Simulation summary

AlN₂Y [P3₁21] was studied in HSE06, of the electrons alone, at long wavelengths, where its refractive index anisotropy (Δn) equals 0.033 and its index of refraction equals 2.310.

O₆TaTiV [P4̄2₁m] was studied in HSE06, on the structure from r2SCAN, of the electrons alone, at long wavelengths, where its refractive index anisotropy (Δn) equals 0.106 and its index of refraction equals 2.343.

Within r2SCAN, of the electrons alone, at long wavelengths, AsCaF₂Sc [P6₃mc] is found to have a refractive index anisotropy (Δn) of 0.605 and an index of refraction of 2.447.

Within r2SCANh, of the electrons alone, at long wavelengths, As₆Mg₃SeSi₃Zn [R3] is found to have a refractive index anisotropy (Δn) of 0.026 and an index of refraction of 2.831.

Within r2SCAN, of the electrons alone, at long wavelengths, InPb₂Se₄Tl [C2/m] is found to have a refractive index anisotropy (Δn) of 0.312 and an index of refraction of 3.410.

BeCa₂F₂Si [P6₃/mmc] was studied in r2SCAN, of the electrons alone, at long wavelengths, where its refractive index anisotropy (Δn) equals 0.853 and its index of refraction equals 2.565.

Within r2SCAN, of the electrons alone, at long wavelengths, BiLiS₂ [Pnma] is found to have a refractive index anisotropy (Δn) of 0.565 and an index of refraction of 2.589.

Hf₂O₆Ti [Pbcn] was studied in r2SCAN, of the electrons alone, at long wavelengths, where its refractive index anisotropy (Δn) equals 0.097 and its index of refraction equals 2.244.

Within HSE06, on the structure from r2SCAN+U+rVV10, of the electrons alone, at long wavelengths, BCuF₅ [C2/c] is found to have a refractive index anisotropy (Δn) of 0.067 and an index of refraction of 1.414.

P₂SrTh [I4₁/amd] was studied in r2SCAN, of the electrons alone, at long wavelengths, where its refractive index anisotropy (Δn) equals 0.238 and its index of refraction equals 3.366.

Within PBE0, of the electrons alone, at long wavelengths, GeO₆Sr₂Ti [Fm3̄m] is found to have a refractive index anisotropy (Δn) of 0.000 and an index of refraction of 2.090.

Within r2SCAN, of the electrons alone, at long wavelengths, LiTiNbO5 [Cmc21] is found to have a refractive index anisotropy (Δn) of 0.094 and an index of refraction of 2.158.

MoO₆TiZn [R3] was studied in r2SCANh, of the electrons alone, at long wavelengths, where its refractive index anisotropy (Δn) equals 0.378 and its index of refraction equals 2.177.

Ga₄La₃O₁₂Y [R3c] was studied in r2SCAN, of the electrons alone, at long wavelengths, where its refractive index anisotropy (Δn) equals 0.059 and its index of refraction equals 2.130.

Within r2SCAN, of the electrons alone, at long wavelengths, ordered RbTa₀.₅Nb₀.₅O₃ [I4mm] is found to have a refractive index anisotropy (Δn) of 0.225 and an index of refraction of 2.184.

cubic scandium sesquioxide [Ia3̄] was studied in r2SCAN0, of the electrons alone, at long wavelengths, where its refractive index anisotropy (Δn) equals 0.000 and its index of refraction equals 1.939. In experiments on Sc2O3 (Ia-3), the refractive index is 1.9943 (cubic, at 589 nm).